[PBEsol] trigonal Er2CF2 in P-3m1: net moment = 1.20 μB per atom
[r2SCAN] cubic NbMoRuCo in F-43m, uniaxially strained by -2.4% along [111]: net moment = 0.73 μB per atom
[revTPSS] cubic MnAg3 in Pm-3m (remark: not the ground state): net moment = 1.09 μB per atom
[PBEsol] Ti3Co4 in I4/mmm (remark: doubtful: two programs disagree under PBEsol): net moment = 0.68 μB per atom
[r2SCAN] triclinic Mg6FeCoC8 in P-1: net moment = 0.09 μB per atom
[LDA] hexagonal UPt4B in P6/mmm, ε_biax = +0.5% in the (11-20) plane: net moment = 0.34 μB per atom
[vdW-DF2] tetragonal MgMn2Rh3 in P4/mmm: net moment = 1.31 μB per atom
[r2SCAN] rhombohedral Rh3Ni2 in R-3m: net moment = 0.50 μB per atom